* HfSiGe2O8 (space group C2/m): DFT (PBEsol) hole mass (harmonic mean over directions) 1.550 m_e, shear modulus (Hill average) 132.5 GPa, Young's modulus (Hill average) 335.4 GPa, Poisson's ratio (Hill average) 0.266, longitudinal speed of sound in a polycrystal 7.786 km/s
* strontium barium oxide (SrBaO4) (space group C2/m): mBJ (remark: doubtful) hole mass (harmonic mean over directions) 3.823 m_e
* C8H7BrO2 (space group P-1), at 8 GPa: DFT-LDA (remark: doubtful) hole mass (harmonic mean over directions) 1.829 m_e
* KAgGe2H6 (space group Pm): vdW-DF3-opt2 (remark: doubtful: it relaxed to a cell whose proportions differ from the given one's by over 8%) hole mass (harmonic mean over directions) 0.626 m_e
* C6H5N3OS (space group P2_1), pressurized to 6 GPa: N12 (remark: doubtful) hole mass (harmonic mean over directions) 2.974 m_e
* SnCl2F (space group I4/mmm), at 2 GPa: r2SCAN meta-GGA (remark: doubtful) hole mass (harmonic mean over directions) 0.475 m_e
* Ga3Al3Sb2PAs3 (space group Cm), -1.5% uniaxial strain along [100]: optB88-vdW hole mass (harmonic mean over directions) 0.157 m_e
* KVCl6 (space group F-43m), +2% uniaxial strain along [111], other dimensions held: HSE06 hybrid DFT (remark: doubtful) hole mass (harmonic mean over directions) 1.964 m_e
* Li2CuAsS4 (space group Pc): r2SCAN meta-GGA (remark: doubtful) hole mass (harmonic mean over directions) 1.050 m_e
* TlPbSbBr6 (space group P312): DFT (PBEsol) hole mass (harmonic mean over directions) 0.544 m_e
* C18H12P4 (space group P-1): HSE06+D3(BJ) (remark: doubtful) hole mass (harmonic mean over directions) 2.188 m_e
* sodium lithium oxide (Na3LiO4) (space group Amm2): r2SCAN meta-GGA (remark: doubtful: it relaxed to a cell whose proportions differ from the given one's by over 8%) hole mass (harmonic mean over directions) 7.469 m_e
* cadmium sulfide (CdS) (space group P6_3mc): vdW-DF-C09 hole mass (harmonic mean over directions) 0.305 m_e [observed: CdS (wurtzite, P63mc): hole mass 0.8 m_e]
* yttrium scandium gallium nitride (YSc2Ga3N6) (space group Cm): DFT-LDA hole mass (harmonic mean over directions) 0.682 m_e
* AuTaBr6 (space group R-3), at 4 GPa: GLLB-SC (remark: doubtful) hole mass (harmonic mean over directions) 0.653 m_e
* magnesium zirconium titanium oxide (Mg2ZrTiO6) (space group R3), ε_biax = +2.4% in the (11-20) plane, all other strains zero: DFT (PBEsol) hole mass (harmonic mean over directions) 1.941 m_e, energy relative to the unstrained cell 13.16 meV/atom, mean in-plane stress, positive in tension 8.118 GPa
* yttrium scandium copper oxide (YScCu2O4) (space group P-3m1), (0001) plane strained biaxially by -2.4%: TASK (remark: doubtful) hole mass (harmonic mean over directions) 6.282 m_e
* C14H24Si2 (space group C2/m), pressurized to 2 GPa: r²SCAN+D3(BJ) (remark: doubtful) hole mass (harmonic mean over directions) 2.147 m_e
* Zn2PN3 (space group Cmc21), +2.4% uniaxial strain along [100], other dimensions held: GLLB-SC (remark: doubtful) hole mass (harmonic mean over directions) 0.931 m_e
* Cu2ZrTe3 (space group Imm2): DFT (PBEsol) (remark: doubtful: the gap is so narrow that the bands may be inverted) hole mass (harmonic mean over directions) 0.402 m_e
* RbTaO3 (space group Pm-3m): r2SCAN meta-GGA (remark: doubtful) hole mass (harmonic mean over directions) 1.454 m_e
* potassium calcium tantalum oxide (K2CaTa2O7) (space group I4/mmm): r²SCAN+rVV10 hole mass (harmonic mean over directions) 2.023 m_e
* C18H14O2Se2 (space group P-1), +3% biaxial strain in the (001) plane: AK13 (remark: doubtful) hole mass (harmonic mean over directions) 2.068 m_e
* In2Ga2S3Se (space group R3m): r²SCAN+D3(BJ) hole mass (harmonic mean over directions) 0.413 m_e
* strontium barium titanium oxide (SrBa3Ti4O12) (space group Amm2): optB88-vdW (remark: doubtful) hole mass (harmonic mean over directions) 1.176 m_e
* strontium aluminum gallium selenide (Sr2Al3GaSe8) (space group Pm): vdW-DF-C09 hole mass (harmonic mean over directions) 0.687 m_e
* NaLiZnTe2 (space group P3m1): r2SCAN meta-GGA hole mass (harmonic mean over directions) 0.460 m_e
* HgBe7S6Se2 (space group P3m1): r²SCAN-L hole mass (harmonic mean over directions) 0.841 m_e
* calcium magnesium selenide (CaMg5Se6) (space group C2/m), (100) plane strained biaxially by +1.6%: r²SCAN-L hole mass (harmonic mean over directions) 0.448 m_e, energy relative to the unstrained cell 4.159 meV/atom, mean in-plane stress, positive in tension 2.019 GPa
* potassium indium selenide (KInSe2) (space group R-3m): DFT (PBEsol) hole mass (harmonic mean over directions) 0.532 m_e, shear modulus (Hill average) 20.91 GPa, Young's modulus (Hill average) 53.33 GPa, elastic constant C11 71.58 GPa, elastic constant C12 29.91 GPa
* C18H16Cl2N4Pd (space group P-1), at 1.5 GPa: r²SCAN+D3(BJ) (remark: doubtful) hole mass (harmonic mean over directions) 4.878 m_e
* CuCNSe (space group P6_3mc): DFT-LDA hole mass (harmonic mean over directions) 0.474 m_e